Computed values

According to hybrid DFT (HSE06), Rh4Sb4SeS3 (space group R3) has a mean electron mass of 1.61 electron masses.
At the DFT-PBEsol level, Na4MgSi2Se6 (space group C2) (-1% uniaxial strain along [100]) (remark: doubtful) shows a mean electron mass of 0.73 electron masses.
According to DFT (r2SCAN), monoclinic Se4Sr (space group C2/c, No. 15) has a mean electron mass of 0.28 electron masses.
At the DFT-PBEsol level, orthorhombic Ge2N2O (space group Cmc2_1, No. 36) (shear strain of +1.12% between the [100] and [010] directions) shows a mean electron mass of 0.32 electron masses.
At the DFT (LDA) level, monoclinic B3N4Sb (space group Cm, No. 8) (using the AlB3N4 cell parameters) (remark: doubtful: the gap is so narrow that the bands may be inverted) shows a mean electron mass of 0.58 electron masses.
At the rVV10 level, orthorhombic C6H6O7 (space group P2_12_12_1, No. 19) (under 0.5 GPa pressure) (remark: doubtful) shows a mean electron mass of 5.67 electron masses.
According to WC, rhombohedral CdS6Zn5 (space group R3, No. 146) has a mean electron mass of 0.16 electron masses.
According to hybrid DFT (HSE06), monoclinic CdLi4N2 (space group C2/m, No. 12) (remark: doubtful) has a mean electron mass of 0.56 electron masses.
According to DFT (r2SCAN), orthorhombic Al5As2B2P5 (space group Imm2, No. 44) has a mean electron mass of 0.40 electron masses.
At the r2SCAN+D4 level, triclinic C16H4Br4N4 (space group P-1, No. 2) (ε_biax = +1.2% in the (100) plane) (remark: doubtful) shows a mean electron mass of 2.76 electron masses.
At the r2SCAN+rVV10 level, rhombohedral CdPb3S2Se2 (space group R3m, No. 160) (ε_biax = -0.75% in the (11-20) plane) (remark: doubtful) shows a mean electron mass of 0.18 electron masses.
According to PBEsol+D3(BJ), orthorhombic CO2 (carbon dioxide) (space group Pnma, No. 62) has a mean electron mass of 0.78 electron masses.
At the DFT-PBEsol level, tetragonal Hf2O8SiZr (space group P-42m, No. 111) shows a mean electron mass of 1.85 electron masses.
According to DFT-PBEsol, monoclinic Al4As3Ga2P3 (space group Pm, No. 6) has a mean electron mass of 0.33 electron masses.
According to r2SCAN+D3(BJ), triclinic C8H6N2O2S4 (space group P-1, No. 2) (under 1.5 GPa pressure) has a mean electron mass of 0.79 electron masses.
According to DFT-PBEsol, NaHg2GaS4 (space group I-42m) has a mean electron mass of 0.12 electron masses.
At the rVV10 level, octafluoronaphthalene (C10F8) (+2.4% strain along [010], no Poisson relaxation) (remark: doubtful) shows a mean electron mass of 8.04 electron masses.
At the DFT (r2SCAN) level, HfZrPtS6 (space group P3m1) shows a mean electron mass of 0.64 electron masses.
At the MVS level, monoclinic BiCdFO2 (space group P2_1/m, No. 11) shows a mean electron mass of 0.99 electron masses.
At the DFT (r2SCAN) level, orthorhombic SnSr3Te4 (space group Pmm2, No. 25) shows a mean electron mass of 0.46 electron masses.
At the revTPSS level, CuGa2PS2 (space group I-4m2) (+4.5% uniaxial strain along [001]) shows a mean electron mass of 0.14 electron masses.
At the DFT (LDA) level, orthorhombic GaOBr (gallium oxybromide) (space group Pmmn, No. 59) shows a mean electron mass of 0.24 electron masses.
According to DFT (LDA), W3Se2Te4 (space group P3m1) (-0.8% uniaxial strain along [1-100]) has a mean electron mass of 0.45 electron masses.
According to MS2, cubic CoH6Rb3 (space group Fm-3m, No. 225) (ε_biax = -1.2% in the (111) plane) has a mean electron mass of 0.79 electron masses.
According to DFT (LDA), rhombohedral Ge2O6SrZn (space group R-3, No. 148) has a mean electron mass of 0.36 electron masses.
At the r2SCAN+D3(BJ) level, α-mercury sulfide (shear strain of +4.5% between the [1-100] and [11-20] directions) shows a mean electron mass of 0.59 electron masses. Measurements on unstrained HgS (sphalerite, F-43m) find an electron mass of 0.045 m_e.
According to LAK, orthorhombic TlPbI3 (thallium lead iodide) (space group Cmcm, No. 63) (ε_biax = +1.2% in the (001) plane) has a mean electron mass of 0.40 electron masses.
According to HLE17, CdAs2 (space group I4122) has a mean electron mass of 0.11 electron masses. In experiments on CdAs2 (I4122), the electron mass is 0.2 m_e.
According to DFT (LDA), SrIn2S4 (space group I422) has a mean electron mass of 0.25 electron masses.
According to TASK, SeO3 (space group P-421c) (at 4 GPa) has a mean electron mass of 0.71 electron masses.
At the hybrid DFT (HSE06) level, tetragonal HfO2 (hafnium oxide) (space group P4_2/nmc, No. 137) (uniaxially strained by -1.6% along [110]) shows a mean electron mass of 0.84 electron masses.
According to optB88-vdW, C26H12Se8 (space group P-1) (on the lattice of C26H12S8) has a mean electron mass of 3.04 electron masses.